* HfZrAg [P4/mmm, tetragonal], (110) surface plane, film thickness 6.8 Å: PBEsol electron work function 3.82 eV
* Pt3Cu2 [R-3m], (10-11) surface, 9.4 Å film: HSE06 electron work function 5.12 eV
* Mg3Sc3Pd2Au, film with its surfaces parallel to the (10-10) planes, thickness t ≈ 12 Å (ordered-cell indices), Ca substitution at the outermost Mg sites: r2SCAN electron work function 3.31 eV
* Ca3Ag2Ge4 [C2/m], (010) surface, 6.5 Å film: r2SCAN electron work function 3.74 eV